Calculated properties

Compound & Space group & System & Method & Remark & Ionization potential (IP) [eV] \\
\hline
rhombohedral Si$_2$AsH$_4$ & #148 & (0001) surface plane & r2SCAN & - & 6.3 \\
orthorhombic NaLiSnTe$_2$ & #62 & (101) surface plane & r2SCAN+rVV10 & - & 4.6 \\
PtTiS4 & P2/m & (100) surface & r2SCAN+rVV10 & - & 6.3 \\
tetragonal AuThN & #129 & (001) surface plane & r2SCAN & - & 5.0 \\
orthorhombic SrSmCuS$_3$ & #62 & (101) surface plane & r2SCAN & 4f levels left out & 4.7 \\
monoclinic BiScSiO$_5$ & #14 & (101) surface plane & r2SCAN & - & 6.6 \\
CdAs2O6 & P-31m & (10-11) surface & r2SCAN+rVV10 & - & 7.8 \\
CsYCu2OI4 & Pmma & (001) surface & PBEsol & - & 4.8 \\
orthorhombic BOF & #29 & (010) surface plane & r2SCAN & - & 10.9 \\
orthorhombic ordered Mg$_{0.5}$Zn$_{0.5}$O & #26 & (010) surface plane & r2SCAN & - & 6.5 \\
rhombohedral GeSbTe$_2$I & #166 & (0001) surface plane & r2SCAN+rVV10 & - & 5.3 \\
tetragonal CaCdBe$_2$F$_8$ & #119 & (100) surface plane & r2SCAN & - & 9.4 \\
rhombohedral HfSnN$_2$ & #160 & (11$\bar{2}$0) surface plane & r2SCAN+rVV10 & - & 4.5 \\
rhombohedral Ca$_4$Fe$_{14}$O$_{25}$ & #155 & (10$\bar{1}$4) surface plane & r2SCAN+U & - & 5.2 \\
trigonal Tl$_3$ScIn$_2$Se$_6$ & #164 & (0001) surface plane & r2SCAN+rVV10 & - & 3.9 \\
B4Se3S3 & P-62c & (0001) surface & r2SCAN+rVV10 & - & 6.4 \\